| formula | case | functional | remark | ionic polarization from formal charges [μC/cm²] |
|---|---|---|---|---|
| rutile TiO2 with 2 Pb_Ti and 2 V_O per 8-f.u. cell | lowest-energy arrangement identified, zero stress, space group Cm (No. 8), axes of the ideal rutile cell with a ≤ b | DFT (PBEsol) | not checked against measurements; the rutile cell is probably only metastable; the rutile cell is partly reconstructed; the cell is polar, so this may be a frozen ferroelectric's response; undoped rutile TiO2 comes out much too soft; includes local shifts around the defects | 40.6 |
| a (111) superlattice of perovskite SrTiO3 and BaTiO3 | 1 and 3 cation planes in turn, stress-free, space group R3m, pseudocubic axes a ≤ b ≤ c | r²SCAN+rVV10 | not checked against measurements; the cell is polar, so this may be a frozen ferroelectric's response; omits the quantum motion that keeps real SrTiO3 non-polar | 21.0 |
| rutile TiO2 codoped with 1 Al_Ti and 1 Sb_Ti per 16 f.u. | lowest arrangement found, stress-free, space group Fmm2, the ideal rutile cell's axes a ≤ b | DFT (PBEsol) | not checked against measurements; the cell is polar, so this may be a frozen ferroelectric's response; undoped rutile TiO2 comes out much too soft; includes local shifts around the defects | 1.2 |
| superlattice built from repeated rutile TiO2/SnO2 (110) bilayers | repeat unit of 1 then 1 cation planes, zero applied stress, Pm symmetry, ideal rutile parent-cell axes, a ≤ b | DFT (LDA) | not checked against measurements; the cell is polar, so this may be a frozen ferroelectric's response; undoped rutile TiO2 comes out much too soft | 17.1 |
| Hf-alloyed SrTiO3 perovskite with 1 Hf on the Ti sublattice per 4 formula units | pseudomorphic (001) layer, equibiaxial strain +2%, crystal symmetry P1, pseudocubic axis convention a ≤ b | r²SCAN+rVV10 | not checked against measurements; for one orientation of the dopants; the cell is polar, so this may be a frozen ferroelectric's response; omits the quantum motion that keeps real SrTiO3 non-polar; includes local shifts around the defects | 19.9 |
| rutile TiO2 with 1 In for Ti and 1 Cl for O in 8 formula units | lowest arrangement found, stress-free, space group Cm, the ideal rutile cell's axes a ≤ b | DFT (PBEsol) | not checked against measurements; the cell is polar, so this may be a frozen ferroelectric's response; undoped rutile TiO2 comes out much too soft; includes local shifts around the defects | 19.6 |
| perovskite BaTiO3 with 1 V_Ti + 2 V_O per 8 f.u. | lowest-energy configuration found, zero stress, space group Cm, pseudocubic axes with a ≤ b ≤ c | DFT (PBEsol) | not checked against measurements; the cell is polar, so this may be a frozen ferroelectric's response; includes local shifts around the defects | 14.0 |
| RP-type layered perovskite Sr3Ti2O7 | (001) film at +3% biaxial strain, space group Cmc21, the ideal Ruddlesden-Popper cell's axes a ≤ b | DFT (PBEsol) | not checked against measurements; the cell is polar, so this may be a frozen ferroelectric's response | 22.5 |